{"formula": "W_2 on Si(100)-(2×1) fully terminated by F at one F per dimer atom", "case": "lowest-energy motif found, surface reactions not excluded", "xc": "r2SCAN+rVV10", "remark": "an atom lies within the surface; it reacts with the surface, and a lower structure may well be missing", "minimum W–W distance within the cluster [Å]": 2.34, "d_min(F_surf) [Å]": 1.87, "net Hirshfeld spin moment of the cluster [μB]": 0.0, "cluster–support adhesion energy, E_adh (gas-phase cluster fixed in the adsorbed geometry as reference, positive for binding) [eV]": 7.60}
{"formula": "tungsten cluster (n = 5) on a bare AlN(10-10) substrate", "case": "lowest in energy among the heaped or upright isomers", "xc": "r2SCAN+rVV10", "minimum W–W distance within the cluster [Å]": 2.31, "d_min(N_surf) [Å]": 1.97, "overall charge state of the cluster from Bader charge analysis [e]": 0.31, "net Hirshfeld spin moment of the cluster [μB]": 1.3, "cluster–support adhesion energy, E_adh (gas-phase cluster fixed in the adsorbed geometry as reference, positive for binding) [eV]": 8.24}